Calculated properties

According to HSE06 on r2SCAN geometries, an O atom (neighbours Zn at 1.95 Å (which has 3 O), Zn at 1.95 Å (4 O), Zn at 2.09 Å (5 O), In at 2.10 Å (5 O); 2.7 Å from the defect) at an O vacancy holding two H (charge 0; as two H on metals; the missing O was bonded to 1 In, 1 Ga and 1 Zn; nearest metals Zn at 2.1 Å, In at 2.1 Å, Zn at 2.7 Å, Ga at 3.0 Å and Ga at 3.1 Å) in melt-quenched amorphous InGaZnO$_{4}$ (quench rate 3 K/ps) (remark: such values missed their lab check; a learned potential made the glass) has a ¹⁷O quadrupole coupling C_Q (eQV_zz/h) of -2.33 MHz and a η (EFG) of 0.73.
According to HSE06, Cd replacing Al (Cd$_{Al}$) in 2H-aluminum nitride (lowest-energy structure taken separately for each charge) (remark: not checked against measurements) has a (0/+1) CTL above the VBM of 0.36 eV, a ∂(ε(+1/0) − E$_{VBM}$)/∂P of -2 meV/GPa and a pressure coefficient of E$_{C}$ − ε(+1/0) of 45 meV/GPa.
At the a collision-limit estimate on r2SCAN-D4//PBE0-D3(BJ) level, the gas-phase reaction Ru(dmae)2 → Ru(dmae) + dmae (dmae: 2-dimethylaminoethoxo) (remark: not checked against measurements; a ground state's spin is unsure) shows an upper-limit estimate of log10(k$_{∞}$ / s⁻¹) at T = 200 °C of -30.6, an upper-limit estimate of log10(k$_{∞}$ / s⁻¹) at T = 300 °C of -21.5 and an upper-limit estimate of log10(k$_{∞}$ / s⁻¹) at T = 400 °C of -15.1.
At the r2SCAN+rVV10 level, tetragonal (P42/nmc) ZrO$_{2}$:In with In at a cation-site fraction of 6.25% and compensating V_O at an O-site fraction of 1.56% (epitaxial constraint: polar phase (111), biaxial strain -2%, orientation of lowest energy for this phase, 1 SQS, Zr$_{30}$In$_{2}$O$_{63}$) shows a ⟨Z*⟩ of In of 3.65 e, a ⟨Z*⟩ of Zr of 5.39 e and a ⟨Z*⟩ of O of -2.68 e.
According to ωB97M-V//ωB97X-D3(BJ), the gas-phase dissociation TeMeBr⁺ → TeBr⁺ + CH3 (remark: not checked against measurements) has an energy change on dissociation at 0 K of 2.69 eV.
According to HSE06 on r2SCAN geometries, interstitial H (charge 0; as H on metal; nearest metals Zn at 2.2 Å, In at 2.5 Å, In at 2.6 Å, In at 2.9 Å and Zn at 3.0 Å) in amorphous In-Zn-O with In:Zn = 1:2 (remark: not checked against measurements; a learned potential made the glass; the structure isn't a minimum in HSE06; this form is never the stable one in HSE06) has an overall ESR hyperfine broadening from In, Ga and H nuclei (standard deviation σ) of 25.9 mT, a standard deviation of the full EPR spectrum due to In, Ga and H hyperfine splittings excluding the largest-contributing nucleus of 14.3 mT and a spin-density participation ratio normalised to a cell of about 160 atoms of 0.024.
According to ωB97X-D3(BJ), gaseous ZrF2Cl (name: chlorodifluorozirconium) has a harmonic frequency 1 of 6 (lowest to highest) of 64 1/cm, a harmonic frequency 2 of 6 (lowest to highest) of 114 1/cm, a harmonic frequency 3 of 6 (lowest to highest) of 152 1/cm, a harmonic frequency 4 of 6 (lowest to highest) of 407 1/cm, a harmonic frequency 5 of 6 (lowest to highest) of 653 1/cm and a harmonic frequency 6 of 6 (lowest to highest) of 669 1/cm.
At the harmonic transition-state theory on r2SCAN+rVV10//rev-vdW-DF2 level, the elementary step CH$_{2}$NH$_{2}$* + * → CH$_{2}$NH* + H* on W(110) (remark: the same calculation in rev-vdW-DF2 missed its lab check on barriers) shows a log10(k$_{f}$/s⁻¹) at 200 °C of 4.6, a log10(k$_{f}$/s⁻¹) at 300 °C of 6.1, a log10(k$_{f}$/s⁻¹) at 400 °C of 7.1 and a log10 of the reverse rate coefficient in s⁻¹ per surface site at 300 °C, for unit coverages of the reacting species of -4.6.
According to optB88-vdW//r2SCAN+rVV10, a full inhibitor layer of CF3C2H4SH (bound by CF3C2H4SH + OH* → C3H4SF3* + H2O) on a-Al$_{2}$O$_{3}$ with an OH site density of 7.2 sites/nm² (A = 1.11 nm², θ = 2.7 molecules nm⁻²) (remark: r2SCAN+rVV10 missed its lab check on layers' densities and losses; one patch of a glass that a learned potential made; the full layer is unfavourable at 200 °C and 100 Pa; the slab has a lower form) has a mean ΔE$_{rxn}$ per molecule of -0.08 eV and a reaction energy for reinstating the most weakly bound molecule in the layer of 0.11 eV.
According to scalar-relativistic LDA, a neutral Lu atom interacting with a neutral Bi atom in vacuum (lowest electronic state found, head-on collision, vs. center-of-mass energy) (remark: not checked against measurements) has a minimum interatomic separation R$_{min}$ in a collision at 300 eV of 1.025 Å, a minimum interatomic separation R$_{min}$ in a collision at 1000 eV of 0.779 Å and a minimum interatomic separation R$_{min}$ in a collision at 3000 eV of 0.588 Å.
At the DD-PBE0 on HSE06 geometries level, a Si-on-Hf antisite (Si$_{Hf}$) in hafnium silicate (I4$_{1}$/amd) (charge -1, spin 1/2, about C1 symmetry, nucleus: O with 1 Si at 1.60 Å and 1 Hf at 2.15 Å, 2.41 Å from the atom with the most spin) shows an isotropic ¹⁷O hyperfine constant A$_{iso}$ of -93.0 MHz, an axial component of the ¹⁷O hyperfine tensor, (A∥ − A$_{iso}$)/2 of -7.92 MHz, a ¹⁷O NQCC of 2.72 MHz and an integrated spin magnetization in the atom's Voronoi volume of 0.065 electrons.
According to ωB97M-V//ωB97X-D3(BJ), the gas-phase dissociative electron attachment e⁻ + Zr(allyl)Cl3 → Zr(allyl)Cl2⁻ + Cl (remark: not checked against measurements) has a thermochemical onset at 0 K of 3.03 eV.
According to RPBE//r2SCAN+rVV10, the etch step (*O)3Si(CH3) + HCl(g) → (*O)3SiCl + CH4(g) (HCl replacing CH3) on α-cristobalite SiO2(101) with 4.9 Si-CH3 per nm² (supercell cross-section 1.63 nm²) (remark: r2SCAN+rVV10 missed its lab check on barriers) has an activation energy from the adsorbed state of 2.13 eV, an energy of the transition state with respect to the infinitely separated reactants of 2.16 eV, a reverse barrier from the adsorbed products of 3.16 eV and an overall energy barrier (largest increase from any state to a subsequent one, including desorption) of 2.16 eV.
At the HSE06 level, Cl substitutional at the Te site of freestanding single-layer 2H-WTe$_{2}$ (remark: such sites, shapes and spins missed their lab check) shows a total spin moment, charge state -1 of 0.0 μ_B, a nearest-neighbor distance of the Cl atom (to W) in the -1 charge state of 2.51 Å and a Bader charge of the Cl atom in charge state -1 of -0.62 e.
At the PBE0-D3(BJ)/SMD//B3LYP-D4 level, the aqueous-phase reaction SiH$_{2}$(OH)-Si(SiH$_{3}$)$_{2}$GeH$_{3}$ + HF$_{2}$⁻ (Si–Si cleavage, SiGe cluster model) (1 M etchant, 3 more waters treated explicitly, associative channel) (remark: this method missed its lab check; rough, as its top isn't a saddle) shows a Gibbs energy of activation at 25 °C taken as the largest increase from the reactants or any preceding minimum of 80.4 kJ mol⁻¹ and a log10 of the pseudo-first-order Eyring rate constant per bond in s⁻¹ at 25 °C and 1 mol/L etchant of -1.3.
According to rev-vdW-DF2//r2SCAN+rVV10, Sn(NMe2)4 adsorbed on Si(100)-(2×1), with one Cl on each dimer atom (coverage 0.85 per nm², reacted: split into SnC4H12N2Cl2 (with Cl2 from the surface, unbound) and 2 × C2H6N (on Si), 2 Sn-N bonds opened) (remark: not checked against measurements; other products may be lower) has a reaction energy for chemisorption from the gas, with reaction at the surface (negative = exothermic) of -0.51 eV.
According to ωB97M-V//ωB97X-D3(BJ), removal of a neutral NH$_{2}$ fragment from InCl(NH$_{2}$)$_{2}$⁺ in vacuum to leave InCl(NH$_{2}$)⁺ (remark: not checked against measurements) has an energy change on dissociation at 0 K of 1.51 eV.
At the PBEsol ΔSCF on HSE06 geometries level, an As atom (bonded to 2 Ga at 2.42 to 2.49 Å and 2 In at 2.64 to 2.66 Å; 4.0 Å from the defect's centre; 7.8 Å into the In0.5Ga0.5As from the interface) at an As vacancy (charge +1; 7.9 Å into the In0.5Ga0.5As from the interface) in a stack of cation-terminated In$_{0.5}$Ga$_{0.5}$As(001)/Al$_{2}$O$_{3}$ heterostructure (remark: atoms' shifts narrowly missed their lab check; one small model of the interface; the alloy is an ordered stand-in) shows an As 3d core-level shift (CLS) referenced to the same atom in the defect-free cell of 0.34 eV, an As 3d ΔBE, initial-state part (with defect minus without, same atom) of 0.37 eV and a final-state contribution to the As 3d core-level shift relative to the same atom without the defect of -0.03 eV.
At the RPBE//rev-vdW-DF2 level, the reaction CH3* → CH2* + H* on Rh(111) precovered with 6.0 CH3 per nm² (1.01 nm² cell) (remark: not checked against measurements; the search may have missed a lower arrangement of the layer) shows a ΔE$_{rxn}$ (species adsorbed separately) of -0.27 eV.
At the BEEF-vdW on rescaled rev-vdW-DF2 geometries level, N absorbed interstitially just under the Al-terminated Al$_{3}$Ta(110) surface (N coverage of 1.4 atoms/nm², most favorable site 2.15 to 4.3 Å beneath the surface) (remark: the same calculation in rev-vdW-DF2 missed its lab check on pure metals) shows a N absorption energy E$_{abs}$ referenced to gas-phase NH$_{3}$ − 3/2 H$_{2}$ (negative values are exothermic) of 1.45 eV and an energy relative to the adsorbed state N* of 1.37 eV.
At the r2SCAN level, an O atom (bonded to 3 In and 1 Zn; 3.63 Å from the defect) at interstitial H (charge +1; as a hydroxyl; nearest metals In at 2.5 Å, In at 2.6 Å, In at 2.9 Å, In at 3.2 Å and Zn at 3.2 Å) in amorphous In-Zn oxide (In:Zn = 1:1) (remark: such values missed their lab check; a learned potential made the glass; includes a lasting rearrangement of the glass) shows a ¹⁷O quadrupole coupling C_Q (eQV_zz/h) of -2.77 MHz and a η (EFG) of 0.71.
At the ωB97M-V//ωB97X-D3(BJ) level, the gas-phase dissociative electron attachment e⁻ + W(iPr)F5 → WF5⁻ + iPr (remark: not checked against measurements) shows a thermochemical onset at 0 K of -0.57 eV.
At the r2SCAN+rVV10 level, the etch step ClF3(g) → Cl (on 1 Si) + 2 F (each on 1 Si) + F (on 2 Ni) (ClF3 breaking its Cl-F bond) on bare NiSi(010), in the setting Pnma, whose b is the shortest axis (1.13 nm² cell) (remark: the surface is metastable, as it has a lower form) shows a zero-point energy correction to the reaction energy, from separated reactants to product of 0.03 eV.
According to ωB97M-V//ωB97X-D3(BJ), the gas-phase silylation reaction MoCl$_{4}$ + Si$_{2}$H$_{6}$ → Mo(SiH$_{3}$)Cl$_{3}$ + SiH$_{3}$Cl (remark: not checked against measurements) has an enthalpy of reaction at 298 K of -17.9 kJ mol⁻¹, a reaction Gibbs free energy (T = 100 °C, p = 1 bar) of -21.8 kJ mol⁻¹, a reaction Gibbs free energy (T = 200 °C, p = 1 bar) of -22.6 kJ mol⁻¹, a reaction Gibbs free energy (T = 300 °C, p = 1 bar) of -23.3 kJ mol⁻¹ and a reaction Gibbs free energy (T = 400 °C, p = 1 bar) of -24.0 kJ mol⁻¹.
According to ωB97M-V//PBE0-D3(BJ), the gas-phase reaction SOCl2 → SCl2 + O (remark: not checked against measurements) has a BDE at 298 K of 421.1 kJ mol⁻¹, a Δ$_{r}$G (298 K, 1 bar) of 381 kJ mol⁻¹, a Δ$_{r}$G (500 K, 1 bar) of 353 kJ mol⁻¹ and a Δ$_{r}$G (700 K, 1 bar) of 326 kJ mol⁻¹.
At the ωB97M-V//ωB97X-D3(BJ) level, gaseous GaMeCl2 (name: dichloro(methyl)gallium) shows an IP_vert of 11.10 eV.
At the PBEsol level, Ru at the Σ5 (001) twist grain boundary in fcc Cu (substituting for Cu, 3.13 solute atoms per nm²) (remark: the functionals differ on the solute's moment) shows a Ru impurity moment of 0.00 μ_B.
At the rev-vdW-DF2 level, bond cleavage in Ta(NH$_{2}$)I* yielding Ta(NH$_{2}$)* + I* on ε-TaN(10-11) terminated by N atoms (remark: this method missed its lab check) shows an E$_{a}$ from the adsorbed reactant of 0.13 eV.
At the PBE0-D3(BJ)/SMD//B3LYP-D4 level, Ge-Si bond oxidation by H$_{2}$O$_{2}$ + NH$_{3}$ in water (SiGe, cluster model GeH$_{2}$(SiH$_{3}$)-SiH$_{3}$) (+3 explicit H2O, [preassociated etchant] = 1 M, stepwise oxidation) (remark: this method missed its lab check) shows a G$_{rel}$ of the reactant complex (RC) at 25 °C, with the infinitely separated reactants set to zero of 27.2 kJ mol⁻¹, an activation free energy from the separated reactants to the first transition state (Si–O bond formation) at 25 °C of 59.1 kJ mol⁻¹, a G$_{rel}$ of the first intermediate (uncleaved bond) at 25 °C, referenced to the free reactants of 49.9 kJ mol⁻¹, a Gibbs free energy change ΔG on going from the separated reactants to the second TS (Ge–Si scission) at 25 °C of 78.9 kJ mol⁻¹, a ΔG of IM2 relative to isolated reactants at 25 °C (bond broken, vacated site empty) of 59.0 kJ mol⁻¹ and a Gibbs free energy change from the separated reactants to the product complex at 25 °C of -374.7 kJ mol⁻¹.
According to transition-state theory on r2SCAN-D4//PBE0-D3(BJ), the gas-phase reaction La(iBu)3 → LaH(iBu)2 + Me2C=CH2 (remark: not checked against measurements; the saddle lies below the separated products) has a log10[k∞(200 °C)/s⁻¹] of 5.9, a log10[k∞(300 °C)/s⁻¹] of 7.3 and a log10[k∞(400 °C)/s⁻¹] of 8.3.
According to B2GP-PLYP-D3(BJ)//ωB97X-D3(BJ), electron-attachment-induced CO loss from gas-phase Ru(C$_{2}$H$_{4}$)(CO)$_{3}$ giving Ru(C$_{2}$H$_{4}$)(CO)$_{2}$⁻ (remark: not checked against measurements) has a thermochemical onset at 0 K of 0.18 eV.
At the rev-vdW-DF2 level, CH$_{3}$CH$_{2}$CH$_{2}$(ads) on NbSi$_{2}$(10-12) with Si termination (remark: this method missed its lab check) shows a formation energy with CH$_{4}$(g) and H$_{2}$(g) as reference states of 1.07 eV.